DFT results

| Formula | Space group | Case | Method | Remark | Result |
|---|---|---|---|---|---|
| A-type lanthanum(III) oxide | - | C-for-O substitution, spin magnetic moments of 1 and 2 μB in charge states +3 and +2, respectively, metastable in charge state +3 | DD-r2SCAN + one-dimensional multiphonon theory with HSE06 coupling | one charge is never the lowest (negative U); the host also self-traps holes; from an extrapolated curve; such values missed their lab check badly, and real capture can be far faster | direct NMP hole capture cross section, 300 K, charge state +2 1.1e-21 cm² |
| tetragonal hafnium(IV) silicate | I41/amd | complex formed by a P-for-Si substitution and a Ti-for-Hf substitution, charge -2, spin 1/2, about C1 symmetry, nucleus: O with 1 Si at 1.62 Å, 1 Ti at 2.05 Å and 1 Hf at 2.21 Å, 2.05 Å from the atom with the most spin | PBEsol on HSE06 geometries | the sign means little, as η is near 1 | ¹⁷O quadrupole coupling constant 2.28 MHz |
| pristine AlN(10-10) | - | N atom (in C6H18N3Ti; bonded to 2 C and Ti) of the adsorbed product of the step Ti(NMe2)4 → Ti(NMe2)3* + NMe2*, surface concentration Γ = 1.08 nm⁻² | r2SCAN on r2SCAN+rVV10 geometries | the product may have lower forms | net Bader charge of the nitrogen atom in the ground state -1.22 e; final-state Bader charge of N, including the core-hole charge -1.19 e; core-hole-induced increase in the adsorbate's Bader electron count (overestimates CT) 0.33 |
| Ru(C2H5)Cp(CO)2 adsorbed on Ru(0001) precovered with 7.5 CO per nm² | - | supercell area of 1.59 nm² | rev-vdW-DF2 | this method missed its lab check on clean surfaces | E_ad (negative = bound) -2.50 eV; ΔΔE_ads vs. clean surface (positive = weaker binding) 0.31 eV |